Computed values

| Formula | Symmetry | Method | Energy of formation [eV per atom] | experimental value |
|---|---|---|---|---|
| NpO2F2 | R-3m | r²SCAN+rVV10 | -3.2 | - |
| ScSe2 | C2/m | r²SCAN | -1.6 | - |
| rhombohedral chromium(III) bromide | - | r²SCAN+U+rVV10 | -1.0 | formation enthalpy -433 kJ/mol (298 K) |
| Ba2TmNbO6 | Fm-3m | r²SCAN | -3.4 | - |